Crystal	Space group	Case	Method	Remark	Result
CaSrBr2	R-3m	-3% [1-100] uniaxial strain	optB86b-vdW	-	density of states N(E) averaged over approximately E_F ± 0.2 eV 0.599 states/eV per atom; avg. Fermi velocity v_F 3.320 10⁵ m/s
Ge2C	Imm2	-	GGA-PBEsol	-	density of states N(E) averaged over approximately E_F ± 0.2 eV 0.092 states/eV per atom
NbSnS2Se2	P-3m1	+2.4% biaxial strain in the (0001) plane	SG4	-	density of states N(E) averaged over approximately E_F ± 0.2 eV 0.410 states/eV per atom
Zr6N2O	P-31m	-	WC	-	density of states N(E) averaged over approximately E_F ± 0.2 eV 0.859 states/eV per atom
InAu4Sc	Cmmm	in the unit cell of YAu4In	r2SCAN+SOC	-	density of states N(E) averaged over approximately E_F ± 0.2 eV 0.346 states/eV per atom
CoTiGe	P-62m	-	rVV10	doubtful: the average over energy may be far from the value at the Fermi level itself, and can even change the other way	density of states N(E) averaged over approximately E_F ± 0.2 eV 0.837 states/eV per atom
IrLaCa2Ba	P4/mmm	-	r²SCAN	-	density of states N(E) averaged over approximately E_F ± 0.2 eV 0.760 states/eV per atom; Drude plasma energy ħω_p averaged over directions 2.791 eV; in-plane Drude plasma frequency 2.806 eV; intraband plasma energy for polarisation parallel to the c axis 2.762 eV; ⟨ρλ⟩ (orientational average) 23.94 10⁻¹⁶ Ω m²; basal-plane ρλ 23.53 10⁻¹⁶ Ω m²
Al4AsSe3	I4/mmm	-	r²SCAN	-	density of states N(E) averaged over approximately E_F ± 0.2 eV 0.303 states/eV per atom